{"compound": "Y3Re7In2", "space_group": "R-3m, no. 166", "method": "r2SCAN", "shear modulus [GPa]": 70, "Young's modulus [GPa]": 187}